Calculations on the reaction O-[C10H23Si]* + Ru(EtCp)2 → O-Ru(EtCp)* + [C10H23Si]EtCp (Ru(EtCp)2 = bis(ethylcyclopentadienyl)ruthenium) at a full inhibitor layer of (dimethylamino)dimethyl(octyl)silane (bound by SiMe2(nOct)(NMe2) + H* → SiC10H23* + C2H7N; 0.7 per nm²) on methyl-functionalized amorphous SiO2 (model of SiOCH) with 2.8 Si-CH3/nm² and 1.4 OH/nm² (in-plane cell area 1.45 nm², pressure of the gas 10 Pa) with transition-state theory on HSE06-D3(BJ)//r2SCAN+rVV10 (remark: not checked against measurements; a higher saddle may lie on the way; from a constrained structure, not a true saddle; one patch of a glass that a learned potential made; the slab may have a lower form; with estimated vibrations) yield a lg(r_net / s⁻¹) per site, competing pathways excluded, T = 150 °C of -41.6, a lg(r_net / s⁻¹) per site, competing pathways excluded, T = 250 °C of -32.7 and a lg(r_net / s⁻¹) per site, competing pathways excluded, T = 350 °C of -26.8.